1. 2H-MoS2 (P63/mmc), interstitial H, 2H polytype, at the measured lattice, charge +1, atom: S with 1 H at 1.37 Å and 3 Mo at 2.37 Å, 1.4 Å from the defect: HSE06 ΔSCF on r²SCAN geometries (remark: such values missed their lab check, which had only other elements) core-level S 2p binding-energy shift (relative to the perfect crystal) 2.17 eV
2. Al2O3, recoiling O atom, corundum structure, bonded to 4 Al, 190-atom cell at 0 K, kicked about 3° off [11-20], 24° from pointing at a bonded neighbour, on a line that passes 0.2 Å from the O atom 4.8 Å ahead, one trajectory after a recoil of 42.8 eV: r²SCAN molecular dynamics time of the highest potential energy 42.8 fs, distance of the struck atom from its site (at the highest potential energy) 3.51 Å, closest Al-Al approach in the cell 2.13 Å, closest Al-O approach in the cell 1.14 Å, closest O-O approach in the cell 1.29 Å
3. La3Cu4P4O2 (I4/mmm), r2SCAN structure: PBEsol + Boltzmann transport with a constant relaxation time (remark: the same calculation in r2SCAN missed its lab check on Hall coefficients for a constant mean free path; a component's sign depends on the scattering that is assumed; may not be converged; so anisotropic that a polycrystal's value can lie far from the mean) ordinary weak-field Hall coefficient at 295 K (negative if electron-like) (field along a) 5.53 ×10⁻¹⁰ m³/C, ordinary weak-field Hall coefficient at 295 K (negative if electron-like) (field along c) -1.45 ×10⁻¹⁰ m³/C, ordinary weak-field Hall coefficient at 295 K (negative if electron-like) (averaged over directions) 3.20 ×10⁻¹⁰ m³/C
4. gaseous TiCl(NH2)2, name: diamidochlorotitanium: binary-encounter-Bethe (BEB) theory on Hartree-Fock orbitals with an ωB97M-V threshold (remark: not checked against measurements; Hartree-Fock's electronic state may differ from DFT's) electron-impact ionization rate coefficient (Maxwellian electrons, kT = 2 eV) 4.5e-16 m³/s, electron-impact ionization rate coefficient (Maxwellian electrons, kT = 3 eV) 3e-15 m³/s, electron-impact ionization rate coefficient (Maxwellian electrons, kT = 5 eV) 1.8e-14 m³/s, electron-impact ionization rate coefficient (Maxwellian electrons, kT = 10 eV) 8.6e-14 m³/s
5. amorphous In-Ga-Zn oxide (In:Ga:Zn = 1:1:2), O atom (bonded to 1 In, 1 Ga and 2 Zn; to 1 In, 1 Ga and 1 Zn without the defect; 3.72 Å from the defect) at an O vacancy holding two H (charge 0; as two H on metals; the missing O was bonded to 2 In and 2 Zn; nearest metals Zn at 2.1 Å, Zn at 2.2 Å, In at 2.2 Å, In at 2.5 Å and Zn at 3.5 Å): r2SCAN (remark: such values missed their lab check; a learned potential made the glass) quadrupole coupling C_Q of ¹⁷O 1.23 MHz, field-gradient asymmetry η 0.74
6. bare Ru(0001) slab, reaction BuNH2 → C4H10N* + H* (by C-H scission; BuNH2 = butylamine), 1.01 nm² supercell, gas pressure 10 Pa: transition-state theory on optB88-vdW//r²SCAN+rVV10 (remark: r2SCAN+rVV10 missed its lab check on sticking probabilities; assumes that the H is carried off) log10 of the net rate per site in s⁻¹, ignoring competing reactions (150 °C) 4.5, log10 of the net rate per site in s⁻¹, ignoring competing reactions (250 °C) 4.4, log10 of the net rate per site in s⁻¹, ignoring competing reactions (350 °C) 4.4, log10 of the net rate per site in s⁻¹, ignoring competing reactions (450 °C) 4.3
7. low-density non-crystalline InGaZnO$_{4}$ (mass density 5.24 g/cm³), Zn atom (neighbours O at 1.92, 1.92, 1.97 and 2.07 Å; nearest metal Zn at 2.92 Å), defect-free, melt-quenched sample 5: r²SCAN ΔSCF (remark: not checked against measurements; a learned potential made the glass) core-level Zn 2p binding-energy shift (relative to its element's mean in the defect-free film) -0.26 eV
8. a-SiO$_{2}$ (4.1 OH/nm²), reaction [C6H4N3]* + Hf(NMe2)4 → NMe2* + [C6H4N3]Hf(NMe2)3 (Hf(NMe2)4 = tetrakis(dimethylamido)hafnium) at a full inhibitor layer of benzotriazole (bound by benzotriazole + OH* → C6H4N3* + H2O; 2.1 per nm²), in-plane cell area 1.45 nm²: r²SCAN+rVV10 (remark: not checked against measurements; an unconfirmed saddle; one patch of a glass that a learned potential made; the slab has a lower form) transition-state energy (relative to the separated reactants) -0.08 eV, activation barrier (from the adsorbed state) 0.78 eV